| Crystal | Space group | System | Functional | Remark | Result |
|---|---|---|---|---|---|
| clean GaN(10-10) surface after uptake of 12.2 Cl atoms/nm² | - | surface unit cell of 0.99 nm² | r²SCAN+rVV10 | a rebuilt layer, which a real surface needn't reach | highest occupied level of the slab's upper half (relative to vacuum) -7.12 eV; lowest unoccupied level of the slab's upper half (relative to vacuum) -4.69 eV |
| bare Pd(111) surface | - | ordered monolayer of the amine C12H27N (R-NH2 → RNH2*, R = dodecyl), 3.81 molecules/nm², 1 per cell | rev-vdW-DF2 | this kind of calculation missed its lab check; r2SCAN+rVV10's magnetism here may be an artefact; such changes were mostly too negative | change in work function on coating -2.75 eV |
| IGZO | #10 | W dopant on an In site next to a N dopant on an O site (WIn–NO), Ga and Zn ordered in rows, charge +1, spin 1/2, on the In site with 6 O at a mean 2.19 Å and the O site with 1 Ga and 3 In at a mean 2.15 Å, about Cs symmetry, nucleus: In with 6 O at 2.15 to 2.23 Å, 3.32 Å from the atom with the most spin, mean of 2 alike | DFT-HSE06 | sensitive to the k-mesh | quadrupole coupling eQVzz/h of ¹¹⁵In 180 MHz; field-gradient asymmetry η 0.50; net spin on the atom (in its Voronoi cell) 0.021 electrons; net s spin on the atom (in its PAW sphere) 0.019 electrons; net p spin on the atom (in its PAW sphere) 0.006 electrons; net d spin on the atom (in its PAW sphere) 0.001 electrons |
| In-Ga-Zn oxide (amorphous, 5:1:3 metal atomic ratio) | - | O atom (bonded to 2 In and 2 Zn; 3.68 Å from the defect) (the higher in shift of 2 such) at interstitial H (charge -1; as a hydroxyl; nearest metals Zn at 2.5 Å, Zn at 2.8 Å, In at 2.8 Å, In at 2.8 Å and Zn at 2.8 Å) | DFT-r2SCAN | not checked against measurements; a learned potential made the glass; it may ionize in a larger cell; metals trap two of the electrons, and in HSE06 such forms are almost never as stable as charge +1; includes a lasting rearrangement of the glass; without the cell's charged background, about 0.2 eV higher per unit of positive charge; with the core hole its sign may differ | initial-state O 1s binding-energy shift (relative to its element's mean in the defect-free film) 0.60 eV; initial-state O 1s binding-energy shift (relative to the same atom without the defect) 0.26 eV |
| amorphous ternary oxide containing indium and zinc in a mole ratio of 1 to 2 | - | In atom (bonded to 6 O at 2.11 to 2.34 Å), no defects, quench #3 | DFT-r2SCAN | such values missed their lab check, which had only other elements; a learned potential made the glass; the sign means little, as η is near 1 | quadrupole coupling C_Q of ¹¹⁵In 165 MHz; field-gradient asymmetry η 0.98 |
| In-Ga-Zn oxide (amorphous, 2:1:1 metal atomic ratio) | - | O atom (neighbours Ga at 1.83 Å (which has 4 O), In at 2.13 Å (5 O), In at 2.16 Å (6 O)), no defects, quench #5, broadening = 1 eV, energy calibrated to expt. ZnO peak | LAK with a full core hole on r²SCAN geometries | such values missed their lab check; a learned potential made the glass | onset of the O K-edge absorption (where the cross-section reaches 0.25 Mb) 531.83 eV; centroid of the O K-edge absorption (over 528 to 548 eV) 538.19 eV; peak energy of the O K-edge absorption (1st of 3 peaks) 533.5 eV; peak energy of the O K-edge absorption (2nd of 3 peaks) 536.6 eV; peak energy of the O K-edge absorption (3rd of 3 peaks) 540.1 eV |
| Al substituting for Mo at the (114)[1-10] symmetric tilt grain boundary in C11b MoSi2 | - | one solute atom per 0.81 nm² | DFT-PBEsol | not checked against measurements | segregation energy from a substitutional site in bulk MoSi2 (negative if bound) (most stable site) -1.35 eV |
| Ba,Nb-codoped polar orthorhombic ZrO<sub>2</sub> (Pca2₁) with 3.12% Ba and 6.25% Nb on the cation sites | - | no applied stress, one SQS realization with cell contents Zr<sub>29</sub>Nb<sub>2</sub>BaO<sub>64</sub> | r²SCAN+rVV10 | - | mean bond length of Nb 2.048 Å |
| tantalum carbide | #225 | freestanding [100]-oriented nanowire, 1.01 nm in diameter,, 32 atoms per unit cell, composition Ta<sub>16</sub>C<sub>16</sub>, T = 300 K, transport along the wire axis, projected onto atomic spheres | DFT-r2SCAN | - | share of the ballistic conductance (on the undercoordinated atoms) 70.0 % |
| amorphous ternary oxide containing indium and zinc in a mole ratio of 5 to 1 | - | O atom (neighbours In at 2.03 Å (which has 5 O), In at 2.08 Å (4 O), In at 2.16 Å (6 O); 3.38 Å from the defect) at an O vacancy holding one H (charge 0; as H on metal; the missing O was bonded to 3 In; nearest metals In at 2.1 Å, In at 2.1 Å, In at 2.2 Å, In at 3.1 Å and Zn at 3.5 Å) | DFT-r2SCAN | not checked against measurements; a learned potential made the glass; the structure isn't a minimum in HSE06; it may ionize in a larger cell; this form is never the stable one in HSE06 | isotropic ¹⁷O hyperfine coupling -56.7 MHz; principal ¹⁷O hyperfine value (smallest in size) -36.5 MHz; principal ¹⁷O hyperfine value (middle in size) -37.2 MHz; principal ¹⁷O hyperfine value (largest in size) -96.5 MHz |
| cadmium telluride | - | Ta dopant on a Cd site (TaCd), spin state with total moment 0 μB for defect charge +3 and 1 μB for defect charge +2 | HISS | - | mass-weighted displacement ΔQ between the charge states (+3/+2) 3.92 amu^½ Å; largest displacement of an atom between the charge states (+3/+2) 0.10 Å |
| the reaction RuCp2* → Ru(cyclo[CCHCHCHCH])(Cp)* + H* on Ru(10-15) precovered with 11.8 H per nm² | - | 1.69 nm² cell | rev-vdW-DF2 | this method missed its lab check on clean surfaces' barriers; an adsorbate's ring lies on the surface, and has nearly left its metal | activation barrier from the adsorbed reactant 0.47 eV |
| amorphous ternary oxide containing indium and gallium in a mole ratio of 1 to 1 | - | O atom (bonded to 2 In and 1 Ga; to 1 In and 2 Ga without the defect; 1.81 Å from the defect) at an O vacancy with one H 3.7 Å away (charge -1; as H on metal; the missing O was bonded to 1 In and 2 Ga; the metals nearest to the vacant site are In at 1.5 Å, In at 2.0 Å, In at 2.4 Å, In at 3.3 Å and Ga at 3.3 Å) | DFT-r2SCAN | such values missed their lab check; a learned potential made the glass; it may ionize in a larger cell; metals trap two of the electrons, and in HSE06 such forms are almost never as stable as charge +1 | quadrupole coupling C_Q of ¹⁷O 5.25 MHz; field-gradient asymmetry η 0.40 |
| exchange reaction TaBr<sub>5</sub>(g) + BCl<sub>3</sub>(g) → TaBr<sub>4</sub>Cl(g) + BBrCl<sub>2</sub>(g) | - | - | PBE0-D3(BJ)//ωB97X-D3(BJ) | not checked against measurements | reaction enthalpy at 298 K 9.3 kJ/mol |
| protonolysis reaction Hf(CH<sub>3</sub>O)<sub>4</sub>(g) + CH<sub>3</sub>CH<sub>2</sub>OH(g) → Hf(CH<sub>3</sub>CH<sub>2</sub>O)(CH<sub>3</sub>O)<sub>3</sub>(g) + CH<sub>3</sub>OH(g) | - | - | ωB97M-V//ωB97X-D3(BJ) | this method missed its lab check on activation energies; the saddle lies below the separated products | activation enthalpy at 298 K (from separated reactants, singlet path) -22.0 kJ/mol |
| ScAl | Pm-3m | Mg migration by the vacancy mechanism, on Al's site, paired with a vacancy of Al | PBEsol on r²SCAN geometries | not checked against measurements; the whole cell distorts, so it may depend on the cell's size; an upper bound; activation energies built on it missed their lab check | migration barrier (in all three dimensions) 2.72 eV; top of the highest hop in which the guest moves (above the lowest guest-vacancy pair) 2.25 eV |
| the reaction AlH2Cl* → AlHCl* + H* on Al/Cu-terminated θ-CuAl2(101) | - | - | optB88-vdW//rev-vdW-DF2 | the same calculation in rev-vdW-DF2 missed its lab check | activation barrier from the adsorbed reactant 0.20 eV; energy of the transition state relative to the gas-phase reactant -1.28 eV |
| decomposition of SiI<sub>2</sub>CH<sub>3</sub>* to SiICH<sub>3</sub>* and I* on the Sc/Si-terminated (010) surface of ScSi indexed with c < a < b | - | - | rev-vdW-DF2 | this method missed its lab check; further bonds break past the saddle; the top lies below the separated reactants or products | activation barrier from the adsorbed reactant 0.05 eV |
| Al,V-codoped polar orthorhombic ZrO<sub>2</sub> (Pca2₁) with 3.12% Al and 3.12% V on the cation sites | - | fully relaxed, one Zr<sub>30</sub>AlVO<sub>64</sub> SQS, uniform switching through the tetragonal P4_2/nmc structure | DFT (LDA) | not checked against measurements | switching barrier 23.5 meV per formula unit; energy of the reversed state relative to the start, with the dopants left in place 3.2 meV per formula unit; spontaneous polarization (half the charge switched along c) 50.6 μC/cm² |
| reaction Ru(acac)2(CO)2* → Ru(CH3C(O)CC(CH3)O)(acac)(CO)2* + H* on Al-terminated RuAl(100) precovered with 11.2 H per nm² | - | 1.61 nm² cell, acac: acetylacetonate | r²SCAN+rVV10//rev-vdW-DF2 | the same calculation in rev-vdW-DF2 missed its lab check on clean surfaces' barriers; the barrier may be far too high, as the path may not begin at the reactant's lowest pose; any barrier to entering the layer is left out | energy of the transition state relative to the gas-phase reactant -3.29 eV |
| Ga7AlAs8 | F-43m | Ca on Ga's site, an ordered alloy, on the 24g site with 4 As neighbours at a mean 2.46 Å | DFT-HSE06 | - | distance from the Ca atom to its nearest neighbour, As (charge 0) 2.73 Å; displacement of the Ca atom from the lattice site (charge 0) 0.53 Å; distance from the Ca atom to its nearest neighbour, As (charge -1) 2.70 Å; displacement of the Ca atom from the lattice site (charge -1) 0.08 Å |
| reaction AlH(CH3)2* → Al(CH3)2* + H* on Al-terminated γ-TiAl(110) precovered with 8.8 Cl per nm² | - | 1.37 nm² surface supercell | harmonic transition-state theory on optB88-vdW//rev-vdW-DF2 | the same calculation in rev-vdW-DF2 missed its lab check on clean surfaces' barriers; the layer has a lower arrangement that the search missed; the surface itself rearranges; counts from the reactant's rearranged layer; the top may be too high, as its layer is in a higher form than the reactant's; the search may have missed a lower arrangement of the layer; may include a further rebuilding of the surface; the layer is metastable; any barrier to entering the layer is left out | log10 of the reaction probability per collision from the gas (300 °C, if the layer doesn't block it) 0.0 |
| SiH<sub>3</sub>CH<sub>3</sub>* → CH<sub>3</sub>* + SiH<sub>3</sub>* on silicon-terminated tetragonal WSi<sub>2</sub>(112) with 18.5 preadsorbed W/nm² | - | 1.24 nm² surface supercell | optB88-vdW//rev-vdW-DF2 | the same calculation in rev-vdW-DF2 missed its lab check on clean surfaces' barriers; an adsorbed state may be short-lived; the layer is metastable; only an estimate, as no saddle converged; further bonds break past the saddle | reverse activation barrier from the separately adsorbed products 0.93 eV |
| Ge vacancy near the pseudomorphic Si<sub>0.5</sub>Ge<sub>0.5</sub>/Si(001) interface | - | 2.1-Å depth into Si<sub>0.5</sub>Ge<sub>0.5</sub> relative to interface 1, bonded to 4 Si atoms | DFT-HSE06 | one site in one model; a nearby site is lower; a lower state of another sort isn't counted; this method missed its lab check | transition level above valence band of Si0.5Ge0.5 (0/-1) 0.36 eV; transition level below conduction band of Si0.5Ge0.5 (0/-1) 0.38 eV; transition level above valence band of Si (0/-1) 0.87 eV; transition level below conduction band of Si (0/-1) 0.25 eV |